Calculated properties

formula & system & theory & e²qQ/h for ⁶⁹Ga [MHz] & quadrupolar asymmetry parameter η$_Q$ & atomic spin population (Voronoi partitioning) [electrons] & PAW-sphere s spin population of the atom [electrons] & N$_p$↑ − N$_p$↓ in the atom's PAW sphere [electrons] & integrated d spin density inside the atomic PAW sphere [electrons] \\
\hline
wurtzite GaN & defect pair of Be substituting for Ga and Fe substituting for Ga (BeGa–FeGa), charge -1, spin 5/2, about C1 symmetry, nucleus: Ga with 4 N at 1.94 to 1.96 Å, 3.21 Å from the atom with the most spin, mean of 2 alike & hybrid DFT (HSE06) & 2.50 & 0.88 & 0.008 & 0.002 & 0.004 & 0.003 \\